According to r2SCAN+rVV10, tetragonal manganese(II) bromide [No. 122] has a largest atomic magnetic moment of 4.31 μB, a magnetization of 0.00 T and an energetic preference for ferromagnetism over the lowest-lying alternative ordering of -72 meV per magnetic atom. In experiments on MnBr2 (trigonal, P-3m1), the ordered moment is 5 μB (for Mn, 1.35 K).
At the r2SCAN+U level, cubic K₂AgFeF₆ [No. 225] shows a theoretical lowest direct bandgap of 1.97 eV.
According to HSE06 hybrid DFT, hexagonal sodium zinc antimonide [No. 187] has a magnetization M of 0.0 Bohr magnetons per atom.
At the r2SCAN meta-GGA level, tetragonal Rb₂MoF₅ [No. 123] shows a formation energy per atom of -2.8 eV/atom.